Simulation summary

When one HCl molecule in GeSe₂ (amorphous) (at rest in the lowest-energy site of one cell, centered 3.3 Å from the nearest atom of the pristine glass, shortest contact H–Se 2.26 Å) is calculated with r2SCAN+rVV10 (remark: a learned potential made the glass), the highest harmonic eigenfrequency of the guest with the glass immobilised is 2320 cm^-1, the 2nd highest harmonic vibrational wavenumber of the guest in the rigid glass is 490 cm^-1, the 3rd highest harmonic frequency from the guest-only partial Hessian is 470 cm^-1, the harmonic wavenumber ν̃ of the 4th highest guest mode in a rigid glass matrix is 100 cm^-1, the harmonic wavenumber ν̃ of the 5th highest guest mode in a rigid glass matrix is 70 cm^-1 and the harmonic wavenumber ν̃ of the 6th highest guest mode in a rigid glass matrix is 50 cm^-1.